With r2SCAN+rVV10, we obtain for Al5As3S3 (space group Pmm2) a shear modulus of 30 GPa and a Young's modulus E of 75 GPa.
With DFT-r2SCAN, we obtain for BaZnBe2O4 (space group P-62c) a shear modulus of 70 GPa and a Young's modulus E of 179 GPa.
Calculations on NaCaAlF6 (space group P-31c) with DFT-r2SCAN yield a shear modulus of 36 GPa and a Young's modulus E of 92 GPa.
Calculations on Mn7F16 (space group R-3) with r2SCAN+U yield a shear modulus of 26 GPa and a Young's modulus E of 69 GPa.